Calculated properties

Task: estimate the HSE06 result for the +2 charge state of the peroxide created when holes self-trap in amorphous InGaZnO4 (on atoms up to a few Å from a valence-band-edge O atom initially bound to Ga at 1.79 Å and to Zn at 1.90 and 2.05 Å) (remark: a learned potential made the glass; not checked against measurements, and a related check on crystals missed; a single hole may be bound too weakly; one site in one model).
Answer: effective correlation energy U -0.25 eV